Calculated properties

| Crystal | Space group | Case | Functional | Remark | γ_surf [J/m2] |
|---|---|---|---|---|---|
| tetragonal ZnZrSc₄ | P4/mmm | (110) face, 4.5 Å film | r2SCAN+D3(BJ)-ATM | - | 1.36 |
| MgZrPdAg | F-43m | (110) surface, 18.6 Å film | r2SCAN | - | 1.31 |
| UCoGe | Pnma | (010) surface, 4.3 Å film | PBEsol+SOC | - | 1.54 |
| trigonal GaInTe | P3m1 | (112̄0) face, 6.2 Å film | PBEsol | - | 0.33 |
| monoclinic Bi₂GaIn₆ | C2/m | (100) face, 9.2 Å film | r2SCAN+D4+SOC | doubtful: it includes the strain energy of another functional's geometry | 0.37 |
| orthorhombic Al₂Mn₃B₂ | Cmmm | (100) face, 4.3 Å film | HSE06 | doubtful: it includes the strain energy of another functional's geometry | 1.50 |
| monoclinic CdAg₂SiSSe₃ | Cm | (010) face, 8.2 Å film | HSE06 | - | 0.34 |
| arsenopyrite-type FeAsTe | - | (010) face, 9.1 Å film | r2SCAN | - | 1.05 |
| MgHfIr2 | P4/mmm | (110) surface, 11.4 Å film | r2SCAN+SOC | doubtful: it includes the strain energy of another functional's geometry | 2.17 |
| hexagonal Sn₈Co | P6̄2m | (101̄0) face, 13.9 Å film | r2SCAN+rVV10 | doubtful: it includes the strain energy of another functional's geometry | 0.42 |
| rhombohedral YLi₂O₆I | R3̄ | (112̄0) face, 5.1 Å film | SevenNet-l3i5 (machine-learned potential) | - | 1.06 |
| tetragonal Pt₄Rh₄V | I4/mmm | (100) face, 8.1 Å film | HSE06 | doubtful: it includes the strain energy of another functional's geometry | 2.48 |